* surface reaction CH<sub>2</sub>* → CH* + H* over θ-CuAl<sub>2</sub>(101) (Al/Cu termination): harmonic transition-state theory on r2SCAN+rVV10//rev-vdW-DF2 (remark: the same calculation in rev-vdW-DF2 missed its lab check on barriers) log₁₀ of the forward rate constant k<sub>f</sub> (s⁻¹) at 200 °C 2.3, log₁₀ of the forward rate constant k<sub>f</sub> (s⁻¹) at 300 °C 4.2, log₁₀ of the forward rate constant k<sub>f</sub> (s⁻¹) at 400 °C 5.5, lg(k<sub>rev</sub>/s⁻¹) at 300 °C, site-normalised, unit coverages 5.8
* reaction AlH(N(CH3)2)2* → Al(N(CH3)2)2* + H* on Al-terminated Ni2Al3(10-11): harmonic transition-state theory on optB88-vdW//rev-vdW-DF2 (remark: the same calculation in rev-vdW-DF2 missed its lab check on barriers) log₁₀ of the forward rate constant k<sub>f</sub> (s⁻¹) at 200 °C 1.8, log₁₀ of the forward rate constant k<sub>f</sub> (s⁻¹) at 300 °C 3.8, log₁₀ of the forward rate constant k<sub>f</sub> (s⁻¹) at 400 °C 5.3, lg(k<sub>rev</sub>/s⁻¹) at 300 °C, site-normalised, unit coverages 7.2, log10 of the reaction probability per gas-surface collision at 300 °C 0.0
* reaction SiOC(CH3)(CHC(CH3)(O))* → acac* + Si* on Sc/Si-terminated ScSi(010) (axes c < a < b), acac: acetylacetonate: harmonic transition-state theory on RPBE//rev-vdW-DF2 log₁₀ of the forward rate constant k<sub>f</sub> (s⁻¹) at 200 °C 11.8, log₁₀ of the forward rate constant k<sub>f</sub> (s⁻¹) at 300 °C 12.0, log₁₀ of the forward rate constant k<sub>f</sub> (s⁻¹) at 400 °C 12.2, lg(k<sub>rev</sub>/s⁻¹) at 300 °C, site-normalised, unit coverages 1.6
* the reaction HfH(NH2)(Cp)* → HfH(Cp)* + NH2* on Hf/N-terminated HfN(100): harmonic transition-state theory on RPBE//rev-vdW-DF2 log₁₀ of the forward rate constant k<sub>f</sub> (s⁻¹) at 200 °C -0.8, log₁₀ of the forward rate constant k<sub>f</sub> (s⁻¹) at 300 °C 1.6, log₁₀ of the forward rate constant k<sub>f</sub> (s⁻¹) at 400 °C 3.2, lg(k<sub>rev</sub>/s⁻¹) at 300 °C, site-normalised, unit coverages 9.9
* Ru(CH<sub>2</sub>CHCHCH<sub>2</sub>)(CO)<sub>3</sub>* dissociation into Ru(CO)<sub>3</sub>* and CH<sub>2</sub>CHCHCH<sub>2</sub>* on Ru(0001): harmonic transition-state theory on r2SCAN+rVV10//rev-vdW-DF2 (remark: the same calculation in rev-vdW-DF2 missed its lab check on barriers; a ligand is bound by another atom than usual) log₁₀ of the forward rate constant k<sub>f</sub> (s⁻¹) at 200 °C 9.3, log₁₀ of the forward rate constant k<sub>f</sub> (s⁻¹) at 300 °C 10.0, log₁₀ of the forward rate constant k<sub>f</sub> (s⁻¹) at 400 °C 10.5, lg(k<sub>rev</sub>/s⁻¹) at 300 °C, site-normalised, unit coverages 8.1
* reaction Ru(EtCp)2* → Ru(cyclo[C(CHCH3)CHCHCHCH])(EtCp)* + H* on Al-terminated RuAl(100) precovered with 1.9 (EtCp) per nm², simulation cell of 1.61 nm² in the surface plane: harmonic transition-state theory on RPBE//rev-vdW-DF2 (remark: the layer has a lower arrangement that the search missed; the layer rearranges into a higher form than its reference, and a lower one may exist; the search may have missed a lower arrangement of the layer; may be too fast, as any rise to the separated fragments isn't counted; the reactant is unbound in this method, so this means little) log₁₀ of the forward rate constant k<sub>f</sub> (s⁻¹) at 200 °C -14.0, log₁₀ of the forward rate constant k<sub>f</sub> (s⁻¹) at 300 °C -9.4, log₁₀ of the forward rate constant k<sub>f</sub> (s⁻¹) at 400 °C -6.2
* Ir(C<sub>2</sub>H<sub>4</sub>)* dissociation into Ir* and C<sub>2</sub>H<sub>4</sub>* on N-precovered Ir(111) (5.8 N/nm²), simulation cell of 1.03 nm² in the surface plane: harmonic transition-state theory on r2SCAN+rVV10//rev-vdW-DF2 (remark: the same calculation in rev-vdW-DF2 missed its lab check on clean surfaces' barriers; the surface itself rearranges; only an estimate, as no saddle converged) log₁₀ of the forward rate constant k<sub>f</sub> (s⁻¹) at 200 °C -11.4, log₁₀ of the forward rate constant k<sub>f</sub> (s⁻¹) at 300 °C -7.4, log₁₀ of the forward rate constant k<sub>f</sub> (s⁻¹) at 400 °C -4.6, lg(k<sub>rev</sub>/s⁻¹) at 300 °C, site-normalised, unit coverages -1.1
* the reaction SiIN(C(CH3)(NCH3))(CH3)* → Me-amd* + SiI* on Ni/Si-terminated NiSi(010) (axes b < a < c), Me-amd: N,N'-dimethylacetamidinate: harmonic transition-state theory on optB88-vdW//rev-vdW-DF2 (remark: the same calculation in rev-vdW-DF2 missed its lab check on barriers; the barrier may be too low, as DFT didn't follow the whole path) log₁₀ of the forward rate constant k<sub>f</sub> (s⁻¹) at 200 °C 9.8, log₁₀ of the forward rate constant k<sub>f</sub> (s⁻¹) at 300 °C 10.2, log₁₀ of the forward rate constant k<sub>f</sub> (s⁻¹) at 400 °C 10.5, lg(k<sub>rev</sub>/s⁻¹) at 300 °C, site-normalised, unit coverages 5.7
* reaction SiH<sub>2</sub>Cl<sub>2</sub>* → SiHCl<sub>2</sub>* + H* on Si-terminated NiSi<sub>2</sub>(111) precovered with 1.7 PF<sub>3</sub> per nm², simulation cell of 1.15 nm² in the surface plane: harmonic transition-state theory on rev-vdW-DF2 (remark: this method missed its lab check on clean surfaces' barriers; an adsorbed state may be short-lived) log₁₀ of the forward rate constant k<sub>f</sub> (s⁻¹) at 200 °C 7.9, log₁₀ of the forward rate constant k<sub>f</sub> (s⁻¹) at 300 °C 8.7, log₁₀ of the forward rate constant k<sub>f</sub> (s⁻¹) at 400 °C 9.2, lg(k<sub>rev</sub>/s⁻¹) at 300 °C, site-normalised, unit coverages 1.5
* AlClI* → AlI* + Cl* step on Al-terminated D0₂₃-ZrAl<sub>3</sub>(110): harmonic transition-state theory on optB88-vdW//rev-vdW-DF2 (remark: the same calculation in rev-vdW-DF2 missed its lab check on barriers) log₁₀ of the forward rate constant k<sub>f</sub> (s⁻¹) at 200 °C 9.3, log₁₀ of the forward rate constant k<sub>f</sub> (s⁻¹) at 300 °C 9.8, log₁₀ of the forward rate constant k<sub>f</sub> (s⁻¹) at 400 °C 10.3, lg(k<sub>rev</sub>/s⁻¹) at 300 °C, site-normalised, unit coverages 11.2
* elementary step H<sub>2</sub>O* → OH* + H* on Cl-covered Mo(321) with 7.2 preadsorbed Cl atoms per nm², simulation cell of 1.11 nm² in the surface plane: harmonic transition-state theory on r2SCAN+rVV10//rev-vdW-DF2 (remark: the same calculation in rev-vdW-DF2 missed its lab check on clean surfaces' barriers) log₁₀ of the forward rate constant k<sub>f</sub> (s⁻¹) at 200 °C 10.8, log₁₀ of the forward rate constant k<sub>f</sub> (s⁻¹) at 300 °C 11.1, log₁₀ of the forward rate constant k<sub>f</sub> (s⁻¹) at 400 °C 11.3, lg(k<sub>rev</sub>/s⁻¹) at 300 °C, site-normalised, unit coverages -1.6
* surface reaction MoOCl<sub>4</sub>* + SiI<sub>3</sub>* ⟶ MoOCl<sub>3</sub>* + SiClI<sub>3</sub>* on the Si-terminated Mo<sub>5</sub>Si<sub>3</sub>(110) slab: harmonic transition-state theory on RPBE//rev-vdW-DF2 (remark: a much lower path may exist; the path's real top is probably higher; only an estimate, as no saddle converged) log10 of the site-normalized forward rate constant in s⁻¹ at unit coverages, 200 °C -4.1, log10 of the site-normalized forward rate constant in s⁻¹ at unit coverages, 300 °C -0.9, log10 of the site-normalized forward rate constant in s⁻¹ at unit coverages, 400 °C 1.3
* the reaction SiH3CH3* → SiH2CH3* + H* on Si-terminated C54-TiSi2(111) precovered with 4.4 CH3CH(CH3)O per nm², 1.36 nm² cell: harmonic transition-state theory on optB88-vdW//rev-vdW-DF2 (remark: the same calculation in rev-vdW-DF2 missed its lab check on clean surfaces' barriers; the surface itself rearranges; the layer rearranges into a lower form than its reference; an adsorbed state may be short-lived; the layer has a lower arrangement that the search missed; the saddle has no imaginary mode on a rigid slab; counts from the reactant's rearranged layer; the top may be too high, as its layer is in a higher form than the reactant's; the search may have missed a lower arrangement of the layer; may be too fast, as any rise to the separated fragments isn't counted; a reactant or product has no intact minimum) log₁₀ of the forward rate constant k<sub>f</sub> (s⁻¹) at 200 °C -3.3, log₁₀ of the forward rate constant k<sub>f</sub> (s⁻¹) at 300 °C -1.1, log₁₀ of the forward rate constant k<sub>f</sub> (s⁻¹) at 400 °C 0.5
* reaction Rh(C2H4)2(acac)* → Rh(C2H4)2* + acac* on Rh(211) precovered with 7.9 O per nm², 1.78 nm² cell, acac: acetylacetonate: harmonic transition-state theory on optB88-vdW//rev-vdW-DF2 (remark: the same calculation in rev-vdW-DF2 missed its lab check on clean surfaces' barriers; the surface itself rearranges; the barrier may be too high, as the path starts above the reactants' lowest state; the saddle has no imaginary mode on a rigid slab; the layer rearranges into a higher form than its reference, and a lower one may exist; DFT didn't follow the whole path; may be too fast, as any rise to the separated fragments isn't counted) log₁₀ of the forward rate constant k<sub>f</sub> (s⁻¹) at 200 °C -3.3, log₁₀ of the forward rate constant k<sub>f</sub> (s⁻¹) at 300 °C -0.5, log₁₀ of the forward rate constant k<sub>f</sub> (s⁻¹) at 400 °C 1.5
* reaction Co(iPr-amd)2* → Co(CH3CH(CH3)NC(CH3)NC(CH3)CH3)(iPr-amd)* + H* on Co/Si-terminated CoSi(100) precovered with 3.8 I per nm², 1.56 nm² cell, iPr-amd: N,N'-diisopropylacetamidinate: harmonic transition-state theory on optB88-vdW//rev-vdW-DF2 (remark: the same calculation in rev-vdW-DF2 missed its lab check on clean surfaces' barriers; the program warned about an electronic state; the search may have missed a lower arrangement of the layer; may be too fast, as any rise to the separated fragments isn't counted) log₁₀ of the forward rate constant k<sub>f</sub> (s⁻¹) at 200 °C 4.7, log₁₀ of the forward rate constant k<sub>f</sub> (s⁻¹) at 300 °C 6.0, log₁₀ of the forward rate constant k<sub>f</sub> (s⁻¹) at 400 °C 6.9
* bond-breaking step that turns adsorbed CH<sub>3</sub>NHCH<sub>2</sub> into adsorbed CH<sub>3</sub>NHCH plus hydrogen adatom on Co/Si-terminated CoSi<sub>2</sub>(110): harmonic transition-state theory on RPBE//rev-vdW-DF2 (remark: the barrier may be too low, as DFT didn't follow the whole path) log₁₀ of the forward rate constant k<sub>f</sub> (s⁻¹) at 200 °C 1.6, log₁₀ of the forward rate constant k<sub>f</sub> (s⁻¹) at 300 °C 3.7, log₁₀ of the forward rate constant k<sub>f</sub> (s⁻¹) at 400 °C 5.1, lg(k<sub>rev</sub>/s⁻¹) at 300 °C, site-normalised, unit coverages 5.4
* dissociation of adsorbed CH<sub>3</sub>N(CH<sub>2</sub>)CHCH(O)N(CH<sub>3</sub>)CH<sub>3</sub> into adsorbed CH<sub>3</sub>N(CH)CHCH(O)N(CH<sub>3</sub>)CH<sub>3</sub> and H on Co(0001): harmonic transition-state theory on rev-vdW-DF2 (remark: this method missed its lab check on barriers) log₁₀ of the forward rate constant k<sub>f</sub> (s⁻¹) at 200 °C 10.0, log₁₀ of the forward rate constant k<sub>f</sub> (s⁻¹) at 300 °C 10.5, log₁₀ of the forward rate constant k<sub>f</sub> (s⁻¹) at 400 °C 10.9, lg(k<sub>rev</sub>/s⁻¹) at 300 °C, site-normalised, unit coverages 7.6
* the reaction SiICH3* → SiCH3* + I* on Si/Ti-terminated Ti5Si3(0001): harmonic transition-state theory on r2SCAN+rVV10//rev-vdW-DF2 (remark: the same calculation in rev-vdW-DF2 missed its lab check on barriers; run without spin, with rev-vdW-DF2's change with spin added; the program warned about an electronic state; the saddle is mainly another motion than the bond's breaking) log₁₀ of the forward rate constant k<sub>f</sub> (s⁻¹) at 200 °C 4.6, log₁₀ of the forward rate constant k<sub>f</sub> (s⁻¹) at 300 °C 6.0, log₁₀ of the forward rate constant k<sub>f</sub> (s⁻¹) at 400 °C 7.0, lg(k<sub>rev</sub>/s⁻¹) at 300 °C, site-normalised, unit coverages -4.2
* surface step Al(acac)(CH<sub>3</sub>)<sub>2</sub>* → Al(acac)(CH<sub>3</sub>)* + CH<sub>3</sub>* over Pt(111), acac: acetylacetonate: harmonic transition-state theory on optB88-vdW//rev-vdW-DF2 (remark: the same calculation in rev-vdW-DF2 missed its lab check on barriers; a bond is so stretched that an adsorbate may be little more than its pieces) log₁₀ of the forward rate constant k<sub>f</sub> (s⁻¹) at 200 °C 11.1, log₁₀ of the forward rate constant k<sub>f</sub> (s⁻¹) at 300 °C 11.6, log₁₀ of the forward rate constant k<sub>f</sub> (s⁻¹) at 400 °C 11.9
* reaction of adsorbed Mo(NH)I to form adsorbed Mo(HI)N at the molybdenum/nitrogen-terminated (001) face of beta-phase Mo<sub>2</sub>N: harmonic transition-state theory on rev-vdW-DF2 (remark: this method missed its lab check on barriers; the program warned about an electronic state; a lower path, on which other bonds change too, may exist) log₁₀ of the forward rate constant k<sub>f</sub> (s⁻¹) at 200 °C -17.6, log₁₀ of the forward rate constant k<sub>f</sub> (s⁻¹) at 300 °C -12.3, log₁₀ of the forward rate constant k<sub>f</sub> (s⁻¹) at 400 °C -8.5
* decomposition CH<sub>3</sub>NH* → CH<sub>3</sub>* + NH* on CuAl(001) in its η2 phase (Al/Cu-terminated, axes b < c < a): harmonic transition-state theory on rev-vdW-DF2 (remark: this method missed its lab check on barriers) log₁₀ of the forward rate constant k<sub>f</sub> (s⁻¹) at 200 °C -8.5, log₁₀ of the forward rate constant k<sub>f</sub> (s⁻¹) at 300 °C -4.5, log₁₀ of the forward rate constant k<sub>f</sub> (s⁻¹) at 400 °C -1.7, lg(k<sub>rev</sub>/s⁻¹) at 300 °C, site-normalised, unit coverages -7.1
* reaction ScCp3* → Sc(cyclo[CCHCHCHCH])Cp2* + H* on Al/Sc-terminated Al3Sc(111) precovered with 10.3 Sc per nm², simulation cell of 2.03 nm² in the surface plane: harmonic transition-state theory on rev-vdW-DF2 (remark: this method missed its lab check on clean surfaces' barriers; an adsorbed state may be short-lived; it may split as it lands; the barrier may be far too high, as the top wasn't joined to the reactant; no saddle, as the path falls straight to the products; may be too fast, as any rise to the separated fragments isn't counted; further bonds break past the saddle) log₁₀ of the forward rate constant k<sub>f</sub> (s⁻¹) at 200 °C 10.2, log₁₀ of the forward rate constant k<sub>f</sub> (s⁻¹) at 300 °C 10.9, log₁₀ of the forward rate constant k<sub>f</sub> (s⁻¹) at 400 °C 11.4
* reaction Ti(C2H5)CpCl2* → TiCpCl2* + C2H5* on Al-terminated Al3Ti(110): harmonic transition-state theory on RPBE//rev-vdW-DF2 (remark: a bond is so stretched that an adsorbate may be little more than its pieces; no saddle was found on the path) log₁₀ of the forward rate constant k<sub>f</sub> (s⁻¹) at 200 °C 10.6, log₁₀ of the forward rate constant k<sub>f</sub> (s⁻¹) at 300 °C 11.3, log₁₀ of the forward rate constant k<sub>f</sub> (s⁻¹) at 400 °C 11.7
* reaction Mo((CH3)3CN)2(N(CH3)2)2* → Mo(CH3C(CH2)(CH3)N)((CH3)3CN)(N(CH3)2)2* + H* on Si-terminated tetragonal MoSi2(112) precovered with 1.8 (CH3)3CN per nm², simulation cell of 1.65 nm² in the surface plane: harmonic transition-state theory on RPBE//rev-vdW-DF2 (remark: the surface itself rearranges; may be too fast, as any rise to the separated fragments isn't counted; the reactant is unbound in this method, so this means little) log₁₀ of the forward rate constant k<sub>f</sub> (s⁻¹) at 200 °C -7.8, log₁₀ of the forward rate constant k<sub>f</sub> (s⁻¹) at 300 °C -4.1, log₁₀ of the forward rate constant k<sub>f</sub> (s⁻¹) at 400 °C -1.5